Y<sub>4</sub>CTe<sub>2</sub> (C2/m), (001)-oriented surface, 7.3 Å thick film by r2SCAN+SOC -> WF 2.73 eV
CaInAs (P4/nmm), (110) surface, 11.7 Å film by LDA -> WF 4.42 eV
SrMg<sub>2</sub>PtGa, (100)-oriented film, approximately 9 Å thick, with Si on the outermost Ga sites by HSE06 -> WF 3.49 eV
Cu<sub>2</sub>ZnAl<sub>2</sub> (Pmmn), (100)-oriented surface, 4.1 Å thick film by r2SCAN+rVV10 -> WF 4.51 eV
Y<sub>3</sub>Si (Pnma), (010)-oriented surface, 4.5 Å thick film by r2SCAN -> WF 2.88 eV
Ba<sub>3</sub>Ga<sub>2</sub>Ge<sub>2</sub> (Immm), (010)-oriented surface, 7.5 Å thick film by HSE06 -> WF 3.20 eV
BaCu<sub>4</sub>P<sub>2</sub> (C2/m), (110)-oriented surface, 7.6 Å thick film by MS0 -> WF 4.40 eV
V<sub>2</sub>Ir<sub>3</sub>Zn (P4/mmm), (110)-oriented surface, 7.9 Å thick film by optB88-vdW -> WF 5.22 eV
BiSb3S3Te3, Mg substituting for Bi in a sheet, 1 in 4 by PBEsol (remark: doubtful) -> WF 5.29 eV
HfPt<sub>3</sub>Se<sub>8</sub>, niobium incorporated on the platinum sublattice (site 2 of 2) in a sheet, site fraction 1/9 by r2SCAN -> WF 4.87 eV
TiTa<sub>4</sub>Nb<sub>5</sub> (P4/mmm), (101)-oriented surface, 9.6 Å thick film by r2SCAN -> WF 3.66 eV
CaY2Te3, (010) film, about 9 Å thick, with Sr for the outermost Ca by LDA -> WF 2.95 eV